Calculated properties

DFT-r2SCAN run on MgSn₂As₂(112̄0) surface (R3̄m, No. 166), 6.1 Å thick layer finished: electron affinity = 3.81 eV
r2SCAN+rVV10 run on P₂WO₈ (P3̄m1, No. 164), sheet, 2 ML finished: electron affinity = 8.14 eV
DFT-HSE06 run on RhAsS(001) surface (P2₁3, No. 198), 8.6 Å thick layer finished: electron affinity = 4.66 eV
DFT-HSE06 run on Cs₂AuMnBr₆(100) surface (I4/mmm, No. 139), 11.6 Å thick layer finished: electron affinity = 5.41 eV